First-principles data

Al2In4NSbAs4 [#6] / PBEsol / longitudinal speed of sound in a polycrystal: 4.323 km/s / transverse speed of sound in a polycrystal: 2.266 km/s / elastic Debye temperature: 258.9 K
CsPH2 [#44] / PET-MAD-S 1.6 (machine-learned potential) / lowest optical phonon at the zone centre (negative if imaginary): 89.19 cm⁻¹
VMoIrCu [Pmmm] / PBEsol / lowest optical phonon at the zone centre (negative if imaginary): 130.0 cm⁻¹ / electron-phonon coupling constant λ: 0.522 / electrons' mean free path at 300 K: 5.439 nm
Zn7V [#225] / PBEsol+DMFT / largest lasting moment of a d shell in the paramagnet: 1.398 μB / largest instantaneous moment of a d shell: 2.442 μB / mass enhancement of the quasiparticles: 2.205